Calculated properties

InGaAl2P4 (Cm), (010) surface, 9.9 Å film by PBE → nearest-neighbor distance averaged over all atoms 2.383 Å, film thickness (nucleus to nucleus) 8.620 Å, shortest interatomic distance 2.327 Å